Computed values

[PBEsol] orthorhombic La₅CoAu₂ [Pbam, #55]: lowest optical-branch frequency at the BZ center (negative for an imaginary mode) = 26.67 1/cm
[PET-OMat-S (machine-learned potential)] tetragonal SrGaAlS₄ [P4/nbm, #125]: lowest optical-branch frequency at the BZ center (negative for an imaginary mode) = 55.22 1/cm
[MACE-MPA-0 (machine-learned potential)] orthorhombic CaO₃ [Aea2, #41]: lowest optical-branch frequency at the BZ center (negative for an imaginary mode) = 124.5 1/cm
[PET-MAD-S 1.6 (machine-learned potential)] V3Si2 [P4/mbm]: lowest optical-branch frequency at the BZ center (negative for an imaginary mode) = 137.0 1/cm